Computed values

Cs₂NaLi₂Br₅ (#1) by DFT-PBEsol → length of lattice vector a 4.461 angstrom, lattice constant b 8.086 angstrom, c 10.06 angstrom, mass per unit volume 3.583 g/cm^3, average nearest-neighbor distance ⟨d_NN⟩ 2.820 angstrom, shortest Cs–neighbor distance in the first coordination shell 3.492 angstrom